optB88-vdW//rev-vdW-DF2 gives SiHF3(ads) → SiHF2(ads) + F(ads) on clean Si-terminated ZrSi2(021), axes c < a < b (remark: not checked against measurements) a Δ_rE for separately adsorbed species of -0.66 eV. RPBE//rev-vdW-DF2 predicts that HCOOH* + F* → HCOO* + HF* on Ru(0001) (11.8 F/nm² precoverage) (lateral cell area: 1.02 nm²) (remark: not checked against measurements; an adsorbed state may be short-lived) has a Δ_rE for separately adsorbed species of 0.42 eV. RPBE//rev-vdW-DF2 gives the splitting of H2* into 2 H* on Al-terminated Al3Ta(110) with Al precoverage of 17.2 per nm² (lateral cell area: 1.4 nm²) (remark: not checked against measurements; a stray imaginary mode, so a lower structure may lie near) a Δ_rE for separately adsorbed species of 0.26 eV. r2SCAN+rVV10//rev-vdW-DF2 gives the CH2CHCH(CH2)O* + O* → CH2CCH(CH2)O* + OH* step on the (100) surface of Ir (remark: not checked against measurements) a Δ_rE for separately adsorbed species of -0.15 eV.